DFT results

At the r2SCAN meta-GGA level, a (110)-oriented Ta₅Sb₄ surface [I4/m] shows a specific surface energy of 0.77 J m⁻².
According to r2SCAN meta-GGA, the (001) surface of Zr4N3 [I4/mmm] has a specific surface energy of 1.68 J m⁻².
At the r2SCAN meta-GGA level, the (112) surface of PbNd2S4 [I-42d] shows a specific surface energy of 0.60 J m⁻².
According to r2SCAN meta-GGA, a (112̄)-oriented CsSbO₃ surface [C2/m] has a specific surface energy of 0.43 J m⁻².
According to r2SCAN meta-GGA, a (100)-oriented NaLi₃Be₂F₈ surface [Ima2] has a specific surface energy of 0.37 J m⁻².
According to r²SCAN+D4, a (112̄1)-oriented 1T-GeTe₂ surface (remark: perhaps lowered by a distortion) has a specific surface energy of 0.12 J m⁻².
At the r2SCAN meta-GGA level, a (101̄0)-oriented WC-type HfS surface [P6̄m2] shows a specific surface energy of 1.75 J m⁻².
At the r2SCAN meta-GGA level, a (101̄)-oriented SrGd₂ThAs₄ surface [P2/c] shows a specific surface energy of 0.67 J m⁻².
At the r2SCAN meta-GGA level, the (010) surface of TlNO3-III [Pnma] (remark: may be polar) shows a specific surface energy of 0.79 J m⁻².
According to r2SCAN meta-GGA, a (202̄3)-oriented PtS surface [P6₂22] has a specific surface energy of 0.46 J m⁻².
According to r2SCAN meta-GGA, a (001)-oriented Ca₃N₂ surface [Pbca] has a specific surface energy of 0.90 J m⁻².
At the r²SCAN+rVV10 level, a (100)-oriented Rb₂HgZn₂GeTe₆ surface [P2₁] shows a specific surface energy of 0.13 J m⁻².
According to r2SCAN meta-GGA, a (101̄1)-oriented PbGe₂O₆ surface [P321] has a specific surface energy of 1.25 J m⁻².
According to r²SCAN+rVV10, a (0001)-oriented KAu₈Ga₁₄ surface [P3̄m1] has a specific surface energy of 0.56 J m⁻².
At the r2SCAN meta-GGA level, a (112̄0)-oriented Mg₃N₂ surface [R3̄c] shows a specific surface energy of 1.69 J m⁻².
At the r²SCAN+D4 level, a (202̄5)-oriented WMo₆ surface [R3̄m] shows a specific surface energy of 3.59 J m⁻².
At the r2SCAN meta-GGA level, the (221) surface of LiGa2Al [P4/mmm] shows a specific surface energy of 0.74 J m⁻².
According to r²SCAN+rVV10, the (11-26) surface of Cs2Au6Br [P-3] has a specific surface energy of 0.59 J m⁻².
At the r²SCAN+rVV10 level, the (100) surface of As4S5 [P21/m] shows a specific surface energy of 0.16 J m⁻².
At the r2SCAN meta-GGA level, a (110)-oriented Li₈NiPd₃Si₄ surface [P4̄3m] (non-spin-polarized) shows a specific surface energy of 1.02 J m⁻².
At the r2SCAN meta-GGA level, a (021)-oriented TlAgSc₂Te₄ surface [Cmcm] shows a specific surface energy of 0.24 J m⁻².
At the r2SCAN meta-GGA level, a (001)-oriented Cu₂CdSiS₄ surface [P4̄2m] shows a specific surface energy of 0.29 J m⁻².
According to r2SCAN meta-GGA, a (111)-oriented SrBiCoTiO₆ surface [P4mm] (remark: may be polar) has a specific surface energy of 0.94 J m⁻².
According to r²SCAN+rVV10, the (112) surface of K2PrSbS4 [P-1] has a specific surface energy of 0.40 J m⁻².
At the r2SCAN meta-GGA level, the (101) surface of TlAgZn2As2Se6 [I222] shows a specific surface energy of 0.35 J m⁻².
According to r2SCAN meta-GGA, a (012)-oriented K₂ZnSiS₄ surface [Fddd] has a specific surface energy of 0.16 J m⁻².
According to r²SCAN+rVV10, a (100)-oriented Ba₄PtBi₂ surface [I4̄2d] (remark: may be polar) has a specific surface energy of 0.70 J m⁻².
According to r2SCAN meta-GGA, a (101)-oriented Si₂BP surface [I4̄2d] (remark: may be polar) has a specific surface energy of 1.73 J m⁻².
According to r2SCAN meta-GGA, a (112̄0)-oriented Ca₂Mg(CO₃)₃ surface [P31c] has a specific surface energy of 0.90 J m⁻².
According to r2SCAN meta-GGA, a (201)-oriented HfTaNi surface [P4/mbm] (non-spin-polarized) has a specific surface energy of 2.42 J m⁻².
According to r2SCAN meta-GGA, the (21-31) surface of Lu6TcO12 [R-3] (remark: perhaps lowered by a distortion) has a specific surface energy of 0.99 J m⁻².
At the r2SCAN meta-GGA level, a (011̄2)-oriented Ir₃B₂ surface [R3̄c] shows a specific surface energy of 1.97 J m⁻².